crystal & system & theory & remark & result \\
\hline
the gas-phase reaction WOCl4(NCMe) → WOCl4 + MeCN & NCMe: acetonitrile & a collision-limit estimate on r2SCAN-D4//PBE0-D3(BJ) & not checked against measurements & common logarithm of an upper bound on the high-pressure-limit rate constant in s⁻¹ at 200 °C 10.1; common logarithm of an upper bound on the high-pressure-limit rate constant in s⁻¹ at 300 °C 11.2; common logarithm of an upper bound on the high-pressure-limit rate constant in s⁻¹ at 400 °C 12.1 \\
gas-phase reaction AlH2(OEt) → AlH(OEt) + H & - & a collision-limit estimate on CCSD(T)//PBE0-D3(BJ) & not checked against measurements & common logarithm of an upper bound on the high-pressure-limit rate constant in s⁻¹ at 200 °C -22.5; common logarithm of an upper bound on the high-pressure-limit rate constant in s⁻¹ at 300 °C -15.7; common logarithm of an upper bound on the high-pressure-limit rate constant in s⁻¹ at 400 °C -10.8 \\
gas-phase reaction Zn(MeCp)2 → Zn(MeCp) + MeCp & - & a collision-limit estimate on PBE0-D3(BJ) & not checked against measurements & common logarithm of an upper bound on the high-pressure-limit rate constant in s⁻¹ at 200 °C -6.1; common logarithm of an upper bound on the high-pressure-limit rate constant in s⁻¹ at 300 °C -1.5; common logarithm of an upper bound on the high-pressure-limit rate constant in s⁻¹ at 400 °C 1.7 \\
the gas-phase reaction Ba(OH)2 → Ba(OH) + OH & - & a collision-limit estimate on ωB97M-V//PBE0-D3(BJ) & not checked against measurements & common logarithm of an upper bound on the high-pressure-limit rate constant in s⁻¹ at 200 °C -32.8; common logarithm of an upper bound on the high-pressure-limit rate constant in s⁻¹ at 300 °C -24.2; common logarithm of an upper bound on the high-pressure-limit rate constant in s⁻¹ at 400 °C -18.1 \\
gas-phase reaction TaF4I → TaF3I + F & - & a collision-limit estimate on PBE0-D3(BJ) & not checked against measurements & common logarithm of an upper bound on the high-pressure-limit rate constant in s⁻¹ at 200 °C -43.0; common logarithm of an upper bound on the high-pressure-limit rate constant in s⁻¹ at 300 °C -32.3; common logarithm of an upper bound on the high-pressure-limit rate constant in s⁻¹ at 400 °C -24.9 \\
gas-phase reaction SiF3(OCH2CF3) → SiF3 + OCH2CF3 & - & a collision-limit estimate on ωB97M(2)//PBE0-D3(BJ) & not checked against measurements & common logarithm of an upper bound on the high-pressure-limit rate constant in s⁻¹ at 200 °C -38.0; common logarithm of an upper bound on the high-pressure-limit rate constant in s⁻¹ at 300 °C -27.9; common logarithm of an upper bound on the high-pressure-limit rate constant in s⁻¹ at 400 °C -20.8 \\
gas-phase reaction [BH2(NMe2)]2 → 2 BH2(NMe2) & - & a collision-limit estimate on ωB97M-V//PBE0-D3(BJ) & not checked against measurements & common logarithm of an upper bound on the high-pressure-limit rate constant in s⁻¹ at 200 °C 11.1; common logarithm of an upper bound on the high-pressure-limit rate constant in s⁻¹ at 300 °C 12.6 \\
the gas-phase reaction WBr4 → WBr3 + Br & - & a collision-limit estimate on ωB97M-V//PBE0-D3(BJ) & not checked against measurements & common logarithm of an upper bound on the high-pressure-limit rate constant in s⁻¹ at 200 °C -15.5; common logarithm of an upper bound on the high-pressure-limit rate constant in s⁻¹ at 300 °C -9.7; common logarithm of an upper bound on the high-pressure-limit rate constant in s⁻¹ at 400 °C -5.7 \\
gas-phase reaction PdBr2 → PdBr + Br & - & a collision-limit estimate on r2SCAN-D4//PBE0-D3(BJ) & not checked against measurements; a ground state's spin is unsure & common logarithm of an upper bound on the high-pressure-limit rate constant in s⁻¹ at 200 °C -7.8; common logarithm of an upper bound on the high-pressure-limit rate constant in s⁻¹ at 300 °C -3.7; common logarithm of an upper bound on the high-pressure-limit rate constant in s⁻¹ at 400 °C -0.8 \\
gas-phase reaction BiH2(NEt2) → BiH2 + NEt2 & - & a collision-limit estimate on CCSD(T)//PBE0-D3(BJ) & not checked against measurements & common logarithm of an upper bound on the high-pressure-limit rate constant in s⁻¹ at 200 °C 0.4; common logarithm of an upper bound on the high-pressure-limit rate constant in s⁻¹ at 300 °C 3.5; common logarithm of an upper bound on the high-pressure-limit rate constant in s⁻¹ at 400 °C 5.7 \\
gas-phase reaction Ta(NtBu)F3 → Ta(NtBu)F2 + F & - & a collision-limit estimate on ωB97M-V//PBE0-D3(BJ) & not checked against measurements & common logarithm of an upper bound on the high-pressure-limit rate constant in s⁻¹ at 200 °C -50.1; common logarithm of an upper bound on the high-pressure-limit rate constant in s⁻¹ at 300 °C -38.2; common logarithm of an upper bound on the high-pressure-limit rate constant in s⁻¹ at 400 °C -29.8 \\
gas-phase reaction AlH3(CO) → AlH3 + CO & - & a collision-limit estimate on ωB97M(2)//PBE0-D3(BJ) & not checked against measurements & common logarithm of an upper bound on the high-pressure-limit rate constant in s⁻¹ at 200 °C 11.8; common logarithm of an upper bound on the high-pressure-limit rate constant in s⁻¹ at 300 °C 12.5; common logarithm of an upper bound on the high-pressure-limit rate constant in s⁻¹ at 400 °C 13.0 \\
the gas-phase reaction [Ga(OMe)3]2 → 2 Ga(OMe)3 & - & a collision-limit estimate on PBE0-D3(BJ) & not checked against measurements & common logarithm of an upper bound on the high-pressure-limit rate constant in s⁻¹ at 200 °C -1.9; common logarithm of an upper bound on the high-pressure-limit rate constant in s⁻¹ at 300 °C 1.8; common logarithm of an upper bound on the high-pressure-limit rate constant in s⁻¹ at 400 °C 4.4 \\
the gas-phase reaction SnMe3(hfac) → SnMe3 + hfac & hfac: hexafluoroacetylacetonato & a collision-limit estimate on ωB97M(2)//PBE0-D3(BJ) & not checked against measurements & common logarithm of an upper bound on the high-pressure-limit rate constant in s⁻¹ at 200 °C -19.9; common logarithm of an upper bound on the high-pressure-limit rate constant in s⁻¹ at 300 °C -12.9; common logarithm of an upper bound on the high-pressure-limit rate constant in s⁻¹ at 400 °C -8.0 \\
gas-phase reaction BCl(OH)2 → B(OH)2 + Cl & - & a collision-limit estimate on PBE0-D3(BJ) & not checked against measurements & common logarithm of an upper bound on the high-pressure-limit rate constant in s⁻¹ at 200 °C -38.3; common logarithm of an upper bound on the high-pressure-limit rate constant in s⁻¹ at 300 °C -28.7; common logarithm of an upper bound on the high-pressure-limit rate constant in s⁻¹ at 400 °C -21.9 \\
the gas-phase reaction SnH3(SMe) → SnH3 + SMe & - & a collision-limit estimate on PBE0-D3(BJ) & not checked against measurements & common logarithm of an upper bound on the high-pressure-limit rate constant in s⁻¹ at 200 °C -13.1; common logarithm of an upper bound on the high-pressure-limit rate constant in s⁻¹ at 300 °C -7.7; common logarithm of an upper bound on the high-pressure-limit rate constant in s⁻¹ at 400 °C -4.0 \\
gas-phase reaction GeCl3(NH2) → GeCl2(NH2) + Cl & - & a collision-limit estimate on ωB97M(2)//PBE0-D3(BJ) & not checked against measurements & common logarithm of an upper bound on the high-pressure-limit rate constant in s⁻¹ at 200 °C -25.0; common logarithm of an upper bound on the high-pressure-limit rate constant in s⁻¹ at 300 °C -17.7; common logarithm of an upper bound on the high-pressure-limit rate constant in s⁻¹ at 400 °C -12.5 \\
the gas-phase reaction B(NEt2)3 → B(NEt2)2 + NEt2 & - & a collision-limit estimate on PBE0-D3(BJ) & not checked against measurements & common logarithm of an upper bound on the high-pressure-limit rate constant in s⁻¹ at 200 °C -25.2; common logarithm of an upper bound on the high-pressure-limit rate constant in s⁻¹ at 300 °C -16.9; common logarithm of an upper bound on the high-pressure-limit rate constant in s⁻¹ at 400 °C -11.1 \\
gas-phase reaction TaF4Br → TaF3Br + F & - & a collision-limit estimate on r2SCAN-D4//PBE0-D3(BJ) & not checked against measurements & common logarithm of an upper bound on the high-pressure-limit rate constant in s⁻¹ at 200 °C -45.6; common logarithm of an upper bound on the high-pressure-limit rate constant in s⁻¹ at 300 °C -34.5; common logarithm of an upper bound on the high-pressure-limit rate constant in s⁻¹ at 400 °C -26.7 \\
gas-phase reaction MgCp2 → MgCp + Cp & - & a collision-limit estimate on r2SCAN-D4//PBE0-D3(BJ) & not checked against measurements & common logarithm of an upper bound on the high-pressure-limit rate constant in s⁻¹ at 200 °C -16.2; common logarithm of an upper bound on the high-pressure-limit rate constant in s⁻¹ at 300 °C -9.9; common logarithm of an upper bound on the high-pressure-limit rate constant in s⁻¹ at 400 °C -5.5 \\
gas-phase reaction VO(OiPr)3 → V(OiPr)3 + O & - & a collision-limit estimate on ωB97M-V//PBE0-D3(BJ) & not checked against measurements; the functionals disagree widely & common logarithm of an upper bound on the high-pressure-limit rate constant in s⁻¹ at 200 °C -42.6; common logarithm of an upper bound on the high-pressure-limit rate constant in s⁻¹ at 300 °C -31.7; common logarithm of an upper bound on the high-pressure-limit rate constant in s⁻¹ at 400 °C -24.1 \\
the gas-phase reaction B(NMe2) → B + NMe2 & - & a collision-limit estimate on CCSD(T)//PBE0-D3(BJ) & not checked against measurements & common logarithm of an upper bound on the high-pressure-limit rate constant in s⁻¹ at 200 °C -37.2; common logarithm of an upper bound on the high-pressure-limit rate constant in s⁻¹ at 300 °C -27.7; common logarithm of an upper bound on the high-pressure-limit rate constant in s⁻¹ at 400 °C -21.0 \\
the gas-phase reaction [Sc(SMe)3]2 → 2 Sc(SMe)3 & - & a collision-limit estimate on CCSD(T)//PBE0-D3(BJ) & not checked against measurements & common logarithm of an upper bound on the high-pressure-limit rate constant in s⁻¹ at 200 °C -8.9; common logarithm of an upper bound on the high-pressure-limit rate constant in s⁻¹ at 300 °C -3.7; common logarithm of an upper bound on the high-pressure-limit rate constant in s⁻¹ at 400 °C 0.0 \\
gas-phase reaction Ca(OH)2 → Ca(OH) + OH & - & a collision-limit estimate on ωB97M-V//PBE0-D3(BJ) & not checked against measurements & common logarithm of an upper bound on the high-pressure-limit rate constant in s⁻¹ at 200 °C -33.5; common logarithm of an upper bound on the high-pressure-limit rate constant in s⁻¹ at 300 °C -24.6; common logarithm of an upper bound on the high-pressure-limit rate constant in s⁻¹ at 400 °C -18.3 \\